lithium manganese orthosilicate (Li2MnSiO4) (Pc, #7) by r²SCAN+U → net magnetization 0.00 Bohr magnetons per atom